First-principles data

r2SCAN run on Fe2VSi in No. 225 finished: bulk modulus = 209 GPa
r2SCAN run on V2NH in R-3m finished: bulk modulus = 272 GPa
r2SCAN run on Ti4MoC5 in No. 194 finished: bulk modulus = 284 GPa
r²SCAN+rVV10 run on Ge3TeSe2 in No. 164 finished: bulk modulus = 31 GPa
r2SCAN run on manganese monoboride in No. 63 finished: bulk modulus = 252 GPa
r2SCAN run on B2 ScCd in Pm-3m finished: bulk modulus = 74 GPa
r2SCAN run on Sc3MnNi8 in No. 160 finished: bulk modulus = 158 GPa
r2SCAN run on MgTe in F-43m finished: bulk modulus = 37 GPa
r²SCAN+rVV10 run on LiMnO4·3H2O in No. 186 finished: bulk modulus = 29 GPa
r2SCAN run on Mn2Pd7Sn3 in No. 139 finished: bulk modulus = 148 GPa
r²SCAN+U run on HfV3O9 in No. 5 finished: bulk modulus = 79 GPa
r2SCAN run on Ni2Rh in No. 139 finished: bulk modulus = 227 GPa